Formula & Symmetry & Case & Method & Surface energy per unit area [J/m^2] \\
\hline
Ca2MgWO6 & P21/c & (010) surface, 8.3 Å film & CHGNet 0.3.0 (machine-learned potential) & 1.16 \\